| crystal | case | functional | remark | result |
|---|---|---|---|---|
| model structure 3 for the SiO₂-on-Si(001) system | Si atom (bonded to 1 H at 1.49 Å and 3 Si at 2.32 to 2.33 Å; bonded to the added H; 2.0 Å into the Si from the interface) at a Si vacancy with added H (charge -1; 3.0 Å into the Si from the interface) in a stack | PBEsol ΔSCF on HSE06 geometries | atoms' shifts narrowly missed their lab check; one small model of the interface; atoms move off their sites; the frozen core made Si's shifts 12% too large in test molecules | Si 2p core-level binding-energy shift ΔEB from the average peak position inside the pristine silicon -0.48 eV; initial-state component of the Si 2p binding-energy shift, referenced to the average peak position inside the pristine silicon -0.71 eV; ΔBE(Si 2p), final-state term, w.r.t. mean line inside defect-free Si 0.23 eV |
| SiO₂/4H-SiC(112̄0) structure after nitridation | Si atom (bonded to 1 O at 1.61 Å, 2 N at 1.72 to 1.87 Å and 1 C at 1.86 Å; 2.0 Å from the defect's centre; 0.7 Å into the 4H-SiC from the interface) at interstitial H (charge +1; 1.9 Å into the 4H-SiC from the interface) in a stack | HSE06 ΔSCF | atoms' shifts narrowly missed their lab check; one small model of the interface; the frozen core made Si's shifts 12% too large in test molecules | ΔEB(Si 2p) relative to the same atom in the defect-free system 1.16 eV |
| Si₀.₇₅Ge₀.₂₅(001) with a pseudomorphic Si overlayer | Si atom (bonded to 4 Si at 2.36 to 2.37 Å; 2.5 Å from the defect's centre; 0.7 Å into the Si from the interface) at interstitial H (charge -1; 1.9 Å into the Si from the interface) in a stack | r2SCAN ΔSCF on HSE06 geometries | atoms' shifts narrowly missed their lab check; one small model of the interface; the frozen core made Si's shifts 12% too large in test molecules; includes this model's interface dipole | Si 2p CLS vs. the mean BE in the defect-free Si₀.₇₅Ge₀.₂₅ interior -0.35 eV |
| SiO₂-capped Si₀.₇₅Ge₀.₂₅(110) pseudomorphically strained to silicon | Si atom (bonded to 1 F at 1.60 Å and 3 Si at 2.34 to 2.36 Å; bonded to the added F; 0.8 Å into the Si0.75Ge0.25 from the interface) at a Si dangling bond (backed by three Si, a centre of the Pb family) with added F (charge 0; 0.1 Å into the Si0.75Ge0.25 from the interface) in a stack | PBEsol ΔSCF on HSE06 geometries | atoms' shifts narrowly missed their lab check; one small model of the interface; the frozen core made Si's shifts 12% too large in test molecules | Si 2p CLS vs. the mean BE in the defect-free Si₀.₇₅Ge₀.₂₅ interior 0.72 eV; Si 2p initial-state shift with respect to the average binding energy in the interior of the Si₀.₇₅Ge₀.₂₅ without the defect 0.28 eV; final-state shift ΔE_fin(Si 2p) relative to the defect-free Si₀.₇₅Ge₀.₂₅ interior mean 0.44 eV |